Calculated properties

We ran PET-MAD-S 1.6 (machine-learned potential) on SnGaZn₂Cu₄La₂ (C222, No. 21) and found that its softest optical mode frequency at q = 0 (negative if unstable) is 59.29 1/cm.
When Ga₂BN₂P (Imm2, No. 44) (ε_[001] = +2%, uniaxial) is calculated with r2SCAN meta-GGA, the softest optical mode frequency at q = 0 (negative if unstable) is 175.8 1/cm, the average lattice thermal conductivity at 300 K is 76.00 W/mK and the lattice thermal conductivity (κ_xx + κ_yy + κ_zz)/3 at 300 K with one isotope per element is 80.93 W/mK.